First-principles data

An Al-on-Hg substitution (Al_Hg) (site 1 of 3) in Cd₃Hg₃S₅Se (space group P1, no. 1) (substitution level 1/9) was studied in hybrid DFT (HSE06) (remark: doubtful: it includes the strain energy of another functional's geometry), where its energy of substitution equals -1.51 eV.
A Fe-on-Co substitution (Fe_Co) (8-fold site) in Co₅Si₃ (space group P6₃/mcm, no. 193) (substitution level 1/20) was studied in DFT (PBEsol), where its energy of substitution equals 0.12 eV.
Within DFT (r2SCAN), Bi substituting for Si in CaMoSiO5 (space group C2/c) (1 in 4) is found to have an energy of substitution of 7.01 eV.
Within hybrid DFT (HSE06), Mo substituting for Ti in TiPd2Au4 (space group C2/m) (1 in 4) is found to have an energy of substitution of 2.72 eV.